crystal  method  log10(k_f/s⁻¹) at 200 °C, per site at unit coverages  log10(k_f/s⁻¹) at 300 °C, per site at unit coverages  log10(k_f/s⁻¹) at 400 °C, per site at unit coverages  300 °C reverse rate constant per site at unit coverages, log10(k/s⁻¹)
*CH2NC(CH3)NC + *O → *CHNC(CH3)NC + *OH on Ni(111)  harmonic transition-state theory on RPBE//rev-vdW-DF2  0.5  2.7  4.3  3.5